{"compound": "cubic copper", "space_group": "Fm-3m", "system": "under a constant hydrostatic tension of 2 GPa, in tension along [111], other stresses relaxed, stress and strain counted from the hydrostatic state", "method": "DFT-r2SCAN", "remark": "past the first instability in r2SCAN", "enthalpy change ΔH at a tensile strain of 22.5% [meV per atom]": 238.7, "enthalpy change ΔH at a tensile strain of 25% [meV per atom]": 276.1, "enthalpy change ΔH at a tensile strain of 27.5% [meV per atom]": 312.4}
{"compound": "cubic cobalt disilicide", "space_group": "Fm-3m", "system": "fluorite-type structure, under a constant hydrostatic pressure of 4 GPa, in tension along [100], other stresses relaxed, stress and strain counted from the hydrostatic state", "method": "DFT-r2SCAN", "remark": "run without spin, though a magnetic state lies lower at the highest stress; past the first instability in r2SCAN", "enthalpy change ΔH at a tensile strain of 45% [meV per atom]": 709.5, "enthalpy change ΔH at a tensile strain of 47.5% [meV per atom]": 778.8, "enthalpy change ΔH at a tensile strain of 50% [meV per atom]": 849.3, "enthalpy change ΔH at a tensile strain of 52.5% [meV per atom]": 920.5, "enthalpy change ΔH at a tensile strain of 55% [meV per atom]": 992.3, "enthalpy change ΔH at a tensile strain of 57.5% [meV per atom]": 1064.2}